r2SCAN+rVV10 predicts that the reaction Co(C5H5)* + H2 → CoH* + CpH on TiN(111), with a full layer of O in the places of the next N, and H on one O in three, carrying the product of O-H* + CoCp2 → O-Co(C5H5)* + CpH (0.93 nm² cell) (remark: the precursor's own reaction is doubtful; the reference surface isn't in its lowest form) has a bond distance of the new Co-H bond in the final state of 1.55 Å.

r2SCAN+rVV10 predicts that the reaction Co(CO)2* + H2 → Co(CO)(H2)* + CO (with the co-reactant's H-H bond parted) on amorphous Al2O3 with 7.2 OH per nm², carrying the product of O-H* + CoCp(CO)2 → O-Co(CO)2* + CpH (1.11 nm² cell) (remark: one patch of a glass that a learned potential made; the slab has a lower form) has a bond distance of the new Co-H bond in the final state of 1.44 Å.